First-principles data

Within r²SCAN, Ti3B in Cmcm is found to have an E_f of -0.35 eV atom⁻¹.

Within r²SCAN, Si2BAs in P-42c is found to have a cell volume per atom of 16.3 Å3/atom.

hexagonal intermetallic Zr₂VFe₃ in P6₃/mmc (double counting: fixed, bands: r2scan, kelvin: 600) was studied in r2SCAN+DMFT at 600 K with a fixed double counting, paramagnetic, where its gap in the paramagnetic DMFT spectral function equals 0.0 eV, its mass enhancement m*/m from DFT+DMFT equals 1.37, its DMFT electronic specific heat coefficient per formula unit equals 22.5 mJ/(mol K²), its maximum single-axis long-lived local moment of the paramagnetic phase from DMFT equals 0.36 μ_B and its highest DMFT-calculated instantaneous local moment along the quantization axis equals 1.82 μ_B.

rock-salt YN was studied in HSE06, where its theoretical band-gap energy equals 1.10 eV. Experimentally, it has a band gap of 1.5 eV.

Within r²SCAN, cubic intermetallic Fe₃Rh₄Sn in Im3̄m is found to have a modulus of rigidity (G) of 62 GPa and a tensile modulus of 169 GPa.

rhombohedral BeWMoN₄ (beryllium tungsten molybdenum nitride) in R3m was studied in r²SCAN, where its E_f equals -0.66 eV atom⁻¹.

Within r²SCAN, tetragonal Co₂Be₂H (cobalt beryllium hydride) in P4/mmm is found to have a cell volume per atom of 7.4 Å3/atom.

MnIrO4 in Cmmm was studied in r2SCAN+U, where its total magnetic moment per atom equals 0.35 μB per atom.

orthorhombic Ga₂Sn₂O₅ (gallium tin oxide) in Pbcn was studied in r²SCAN, where its total magnetic moment per atom equals 0.00 μB per atom.

tetragonal V₂FeB₂ (vanadium iron boride) in P4/mbm was studied in r²SCAN, where its site magnetic moment (max.) equals 2.12 μ_B, its net magnetization equals 0.00 T, its magnitude of the spin polarisation of the Fermi-level density of states equals 0.00 % and its FM stabilisation energy against the most favourable competing order equals -44 meV per magnetic atom.

RuIrO5 in P21 was studied in r2SCAN+rVV10, where its cell volume per atom equals 11.1 Å3/atom.

monoclinic CsNa₇S₂₀ (cesium sodium sulfide) in Pm was studied in HSE06, where its cell volume per atom equals 25.4 Å3/atom.

Within r2SCAN+U, TiMn₂O₄ spinel in Fd3̄m is found to have a site magnetic moment (max.) of 4.22 μ_B, a net magnetization of 0.00 T and a FM stabilisation energy against the most favourable competing order of -33 meV per magnetic atom. Measurements on TiMn2O4 (Fd-3m) find a saturation moment per atom of 0.071 μB (β). Measurements on TiMn2O4 (α, P4122) find an ordered moment of 4.9 μB (for Mn, Mn I site, neutron diffraction).

Within r²SCAN, tetragonal intermetallic Ti₂Pd₂In in P4/mbm is found to have a theoretical band-gap energy of 0.00 eV.

Within G0W0@r2SCAN, ferroelectric Sn₂P₂S₆ is found to have a theoretical direct–fundamental quasiparticle gap difference (G₀W₀, electron–hole interaction neglected) of 0.09 eV.

monoclinic MnWO₇Se in P2₁/c was studied in r2SCAN+U+rVV10, where its theoretical band-gap energy equals 1.73 eV.